First-principles data

Q: What does DFT (r2SCAN) give for SrThSc2PtGeN in P4/nmm?
A: The net spin moment is 0.00 μB per atom.